Computed values

Calculations on TaMo$_{3}$Se$_{5}$Te$_{3}$ in Pm with PBE+D3(BJ) yield a mean Mo-site bond distance (CN = 6) of 2.600 angstrom. With PBE+D3(BJ), we obtain for ordered Mo$_{0.25}$W$_{0.75}$S$_{0.5}$Se$_{1.5}$ in Pm a mean Mo-site bond distance (CN = 6) of 2.522 angstrom. Calculations on Nb₂TiMoO₈ in Cm with PBEsol (remark: not the ground state) yield a mean Mo-site bond distance (CN = 6) of 2.029 angstrom. Calculations on TiMoSe$_{4}$ in P2/m with rVV10 yield a mean Mo-site bond distance (CN = 6) of 2.590 angstrom.